1. monoclinic YBiCl$_{6}$ (space group C2, #5), S atom occupying a Cl lattice site (SCl) (site 2 of 3), 1 out of 24: vdW-DF-C09 net spin moment of the cell 1 μB, largest spin moment on one atom 0.819 μB
2. orthorhombic Co$_{2}$VSiGe (space group Cmcm, #63): PBEsol+DMFT largest lasting moment of a d shell in the paramagnet 1.697 μB, largest instantaneous moment of a d shell 2.499 μB, mass enhancement of the quasiparticles 2.612
3. monoclinic BaAgSbSe$_{3}$(010) (space group P2$_{1}$/m, #11), 10.6 Å thick: BLYP ionization potential 4.13 eV
4. Cu$_{2}$SnCl$_{6}$, sheet: r2SCAN+D3(BJ)-ATM ionization potential 6.01 eV